[SevenNet-0+D3(BJ) (machine-learned potential)] CsVI3(10-10) (P63/mmc), film thickness 6.9 Å (remark: not the ground state): γ_surf = 0.15 J/m^2